Computed values

Formula  Space group  Case  Theory  Remark  Surface energy [J/m²]
YbAu₃ (001)  Pmmn, No. 59  15.6 Å thick layer  HSE06  doubtful: it includes the strain energy of another functional's geometry  0.77
Ru₆Al₅P (001)  Immm, No. 71  18.8 Å thick layer  r2SCAN  -  2.46
Ti₄Nb₂Mo (001)  P1̄, No. 2  18.1 Å thick layer  PBEsol  -  2.34
Sb₅Se₅S₂ (100)  C2/m, No. 12  19.7 Å thick layer  HSEsol  doubtful: it includes the strain energy of another functional's geometry  0.30
Hf₂PdGe₂ (100)  P4/mbm, No. 127  9.8 Å thick layer  PET-MAD-S 1.6 (machine-learned potential)  -  1.91
W5Mo  C2/m  (110) surface, 6.0 Å film  PBEsol  -  4.11
hexagonal YH3O3  P63/m  (0001) surface, 5.2 Å film  HSE06  -  0.68
RhPtPd₂Ga₂ (110)  Pmc2₁, No. 26  7.2 Å thick layer  PBEsol  -  1.95
Ru₂Rh₃Pt₄ (100)  C2/m, No. 12  10.9 Å thick layer  HISS  doubtful: it includes the strain energy of another functional's geometry  3.13
NbFe₂In (110)  Fm3̄m, No. 225  4.3 Å thick layer  PET-OMat-S (machine-learned potential)  -  1.57
TlHF₂ (100)  I4/mcm, No. 140  11.7 Å thick layer  LDA  doubtful: it includes the strain energy of another functional's geometry  0.25
Ti₂ZnN (101̄0)  P6₃/mmc, No. 194  10.3 Å thick layer  PBEsol  -  2.40
Ru₃PtNi₂ (100)  Pmma, No. 51  3.7 Å thick layer  HSEsol  doubtful: it includes the strain energy of another functional's geometry  2.75
Pd₅Ag₃ (110)  Fmmm, No. 69  9.1 Å thick layer  PBEsol  -  1.39
Ba2AuCu  R3m  (11-20) surface, 6.8 Å film  r²SCAN+D4  -  0.58
BaMnP₂S₈ (112̄0)  P3̄, No. 147  8.7 Å thick layer  PBEsol+U  doubtful: it includes the strain energy of another functional's geometry  0.42